First-principles data

Formula & Functional & Remark & ΔE$_{elec}$ of reaction [eV] & Reaction free energy at 200 °C with each gas at 1 bar [eV] & Reaction free energy at 300 °C with each gas at 1 bar [eV] & Reaction free energy at 400 °C with each gas at 1 bar [eV] \\
\hline
gas-to-solid reaction forming one TiSi(s) from TiCl$_4$(g) and 3 SiH$_2$Cl$_2$(g), with 2 SiCl$_2$(g) and 6 HCl(g) as by-products & rev-vdW-DF2 & this method missed its lab check, putting depositions too far uphill & 7.42 & 4.69 & 4.16 & 3.63 \\
reaction 2 Al(CH3CH(CH2)CH3)3(g) + IrCp(CO)2(g) → IrAl(s) + AlCp(g) + 6 CH3C(CH2)CH3(g) + 2 CO(g) + 3 H2(g) & optB88-vdW//rev-vdW-DF2 & this method missed its lab check, putting depositions too far uphill & 4.28 & -2.95 & -4.25 & -5.55 \\